Calculated properties

[RPBE] C at the Σ11 symmetric tilt grain boundary of bcc W with boundary plane (332) and tilt axis [1-10], one solute atom per 0.94 nm² (remark: the same calculation in r2SCAN missed its lab check): E_seg at the most stable segregation site, relative to an interstitial site in bulk W (negative if bound) = -2.59 eV